According to RPA@r2SCAN, Mo1 Re1 Se4 (Cmmm) has an energy of formation of -0.1 eV/atom. At the r2SCAN meta-GGA level, Au1 Cd1 Sr2 Zn4 (Pm) shows an energy of formation of -0.3 eV/atom. At the PET-OMat-S (machine-learned potential) level, Nb6Si2BC (C2/m) shows an energy of formation of -0.6 eV/atom. At the HSE06 hybrid DFT level, As1 O6 P1 Sc2 (R3m) shows an energy of formation of -2.6 eV/atom. At the DFT (PBEsol) level, Ag1 Au1 Bi1 Ni1 (P3m1) shows an energy of formation of 0.3 eV/atom. At the PET-MAD-S 1.6 (machine-learned potential) level, Cd2 Mg1 Se4 Zn1 (P4̄2m) shows an energy of formation of -1.0 eV/atom. According to OFR2, Cr1 N4 Nb1 Zr2 (I4̄m2) (FM state) (remark: doubtful: it includes the strain energy of another functional's geometry) has an energy of formation of -1.4 eV/atom. At the DFT (PBEsol) level, ordered In₀.₅Ga₀.₅Se (P4₂/m) shows an energy of formation of -0.3 eV/atom. According to DFT-LDA, Ag1 La1 Pd4 (F4̄3m) has an energy of formation of -0.5 eV/atom. According to r2SCAN-L, Ag2 Al4 Cu1 Ir1 (P3m1) has an energy of formation of -0.3 eV/atom. At the DFT (PBEsol) level, Al6 Ca1 Pt2 Sr1 (Amm2) shows an energy of formation of -0.7 eV/atom. At the DFT (PBEsol) level, Mg4Mn3S6Se (R3m) shows an energy of formation of -0.9 eV/atom. At the revTPSS level, Ni7 Ru1 Si8 (Cm) (remark: doubtful: it includes the strain energy of another functional's geometry) shows an energy of formation of -0.6 eV/atom. At the MACE-MPA-0 (machine-learned potential) level, H4 P2 Yb1 (I4₁/amd) shows an energy of formation of -0.3 eV/atom. According to r2SCAN meta-GGA, Cr1 Fe3 Ti4 (P4/mmm) has an energy of formation of -0.1 eV/atom. At the MS1 level, Sr2NiO4 (Fd-3m) (remark: doubtful: it includes the strain energy of another functional's geometry) shows an energy of formation of -1.7 eV/atom. According to r2SCAN+SOC, Mo3 N8 Ta5 (Amm2) has an energy of formation of -0.9 eV/atom. At the DFT-LDA level, Pb1 Pd7 Sb2 (Fmmm) shows an energy of formation of -0.3 eV/atom. At the WC level, Sr2GeO2S2 (C2/m) (remark: doubtful: it includes the strain energy of another functional's geometry) shows an energy of formation of -1.9 eV/atom. According to rSCAN, Bi1 Cu2 La1 O2 Te2 (Cmm2) (remark: doubtful: it includes the strain energy of another functional's geometry) has an energy of formation of -1.3 eV/atom. At the PET-MAD-S 1.6 (machine-learned potential) level, Ga4 In1 Li2 (C2/m) (remark: doubtful: it relaxed to a cell whose proportions differ from the given one's by over 8%) shows an energy of formation of -0.1 eV/atom. According to r2SCAN meta-GGA, Ge1 Pt1 Te1 (Pca2₁) has an energy of formation of -0.5 eV/atom. At the HSE06+D3(BJ) level, Hf1 S2 Se4 Ta2 (P3m1) (remark: doubtful: it includes the strain energy of another functional's geometry) shows an energy of formation of -1.1 eV/atom. At the WC level, Ni1 Ru8 (I4/mmm) (remark: doubtful: it includes the strain energy of another functional's geometry) shows an energy of formation of 0.1 eV/atom. At the DFT (PBEsol) level, Al4 Mg1 Pd5 (P4/mmm) shows an energy of formation of -0.9 eV/atom. At the r2SCAN+rVV10 level, Ni3 Sc2 (Cmce) shows an energy of formation of -0.4 eV/atom. At the HSE06 hybrid DFT level, Ga1 Ru2 Zn1 (I4/mmm) (remark: doubtful: it includes the strain energy of another functional's geometry) shows an energy of formation of 0.0 eV/atom. According to DFT (PBEsol), Ag1 F6 Tc1 (R3̄) has an energy of formation of -1.8 eV/atom. At the r2SCAN meta-GGA level, Ag2 Rb1 Se2 Tl1 (P3̄m1) shows an energy of formation of -0.6 eV/atom. According to DFT (PBEsol), Mo1 N2 Ta1 (Pmm2) (Pmm2 site ordering, fraction of unlike pairs = 33%) has an energy of formation of -0.9 eV/atom. According to optPBE-vdW, AgIn3As2Te2 (P-4m2) has an energy of formation of -0.2 eV/atom. According to DFT (PBEsol), Cl3 K1 Na2 (P3̄m1) has an energy of formation of -1.9 eV/atom.